DFT results

[PBEsol] α-PbF2, (010) slab, 5.8 Å film: ionization potential = 6.14 eV
[HSE06@PBE] Mo2SSe3 (Pmn21, orthorhombic), freestanding sheet, 2 layers (remark: doubtful): ionization potential = 5.58 eV